triclinic barium bismuthate (BaBiO3) (space group P-1)
functional: DFT (r2SCAN)
incompressibility: 90 GPa
expt.: BaBiO3 (C2/m): bulk modulus = 157 GPa (high-pressure X-ray diffraction)

rhombohedral lanthanum nickel bismuth sulfide (La4NiBi3S) (space group R3m)
functional: r²SCAN+rVV10
incompressibility: 64 GPa

monoclinic ordered Na0.5Li0.5SnN (space group Pm)
functional: r²SCAN+rVV10
incompressibility: 56 GPa

trigonal Pt4AlTe4Br3 (space group P-3m1)
functional: r²SCAN+rVV10
incompressibility: 18 GPa

Sr3Ir8Ge7Si (space group Amm2)
functional: DFT (r2SCAN)
incompressibility: 104 GPa

rhombohedral Li3Sb(OH)6Cl2 (space group R-3m)
functional: r²SCAN+rVV10
incompressibility: 34 GPa

15R-SiC (space group R3m)
functional: DFT (r2SCAN)
incompressibility: 228 GPa
expt.: bulk modulus = 224 GPa (15R, XRD)

chalcopyrite zinc tin arsenide (space group I-42d)
functional: DFT (r2SCAN)
incompressibility: 62 GPa

cubic BaTiO3 (space group Pm-3m)
functional: r²SCAN+rVV10
incompressibility: 186 GPa
expt.: bulk modulus = 200 GPa (cubic perovskite)

tetragonal Ca2Ge7O16 (space group P-4b2)
functional: DFT (r2SCAN)
incompressibility: 124 GPa

hexagonal titanium tantalum gallium carbide (Ti4Ta2Ga3C4) (space group P-6m2)
functional: DFT (r2SCAN)
incompressibility: 168 GPa

cubic ruthenium gallium germanide (Ru2GaGe) (space group Fm-3m)
functional: DFT (r2SCAN)
incompressibility: 231 GPa

orthorhombic LaCu5Sn intermetallic (space group Pnma)
functional: DFT (r2SCAN)
incompressibility: 107 GPa

monoclinic Zr8O3N2 (space group C2/m)
functional: DFT (r2SCAN)
incompressibility: 183 GPa

orthorhombic copper vanadium sulfide (CuVS3) (space group Pmn2_1)
functional: DFT (r2SCAN)
incompressibility: 17 GPa

trigonal aluminum vanadium sulfide (Al2VS4) (space group P-3m1)
functional: r²SCAN+rVV10
incompressibility: 43 GPa

trigonal Hf5BN3 (space group P3m1)
functional: DFT-PBEsol
incompressibility: 218 GPa

orthorhombic scandium nickel arsenide (Sc2NiAs) (space group Cmcm)
functional: DFT (r2SCAN)
incompressibility: 83 GPa

trigonal Ni2In2Sn intermetallic (space group P3m1)
functional: DFT (r2SCAN)
incompressibility: 109 GPa

monoclinic KBa2Ge3SbSe (space group C2/m)
functional: r²SCAN+rVV10
incompressibility: 30 GPa

hexagonal Tc6Ni3Pd5 intermetallic (space group P-6)
functional: DFT (r2SCAN)
incompressibility: 243 GPa

orthorhombic ordered LiSrSb0.75As0.25 (space group Pmc2_1)
functional: DFT (r2SCAN)
incompressibility: 37 GPa

rhombohedral palladium sulfide (Pd3S8) (space group R-3)
functional: DFT (r2SCAN)
incompressibility: 76 GPa

orthorhombic zinc beryllium oxide (Zn2Be3O5) (space group Cmc2_1)
functional: r²SCAN+rVV10
incompressibility: 193 GPa